DFT results

Within DFT-HSE06, L12 Mn$_{3}$Ge (Pm-3m) (-2% equibiaxial strain in (001)) (remark: doubtful; without LO-TO splitting) is found to have an ω$_{max}$(Γ) of 229 cm-1.
TeO3 (R-3c) (+0.8% biaxial strain in the (10-10) plane) was studied in DFT (LDA), where its computed lowest direct band-gap energy E$_{dir}$ equals 1.389 eV.
Zr$_{3}$SeTe$_{5}$ (P3m1) (-1.6% equibiaxial strain in (0001)) was studied in r²SCAN+D3(BJ), where its DOS within ~0.2 eV of E$_{F}$ equals 0.236 states/eV per atom, its total energy per atom referenced to zero strain equals 5.035 meV atom⁻¹ and its average in-plane stress (tensile positive) equals -1.583 GPa.
Within DFT-r2SCAN, Na3MoO3F3 (R3) (-3% biaxial strain in the (0001) plane) is found to have a lowest optical-branch frequency at the BZ center (negative for an imaginary mode) of 136.8 cm-1, a one-third of the trace of the high-frequency dielectric tensor of 2.475, a n$_{avg}$ (long-wavelength limit, mean over directions) of 1.573 and an extraordinary minus ordinary refractive index of -0.093.
Ba$_{2}$Au$_{4}$ZnGaIn$_{2}$ (C222) ((001) biaxial strain, ε$_{∥}$ = +2%, ε$_{⊥}$ = 0) was studied in MACE-MPA-0 (machine-learned potential), where its lowest optical-branch frequency at the BZ center (negative for an imaginary mode) equals 23.77 cm-1.
Within DFT-PBEsol, Ti2RhPtPb2 (P-6m2) is found to have a mean atomic volume of 17.7 Å^3/atom.
BaFeSO (P21/m) was studied in rev-vdW-DF2 (remark: doubtful: it includes the strain energy of another functional's geometry), where its enthalpy of formation equals -1.73 eV per atom.
Within DFT-r2SCAN, NaLiCuPS4 (I-4) (+1.6% biaxial strain in the (001) plane, other dimensions held) is found to have a total energy per atom referenced to zero strain of 3.296 meV atom⁻¹ and an average in-plane stress (tensile positive) of 1.611 GPa.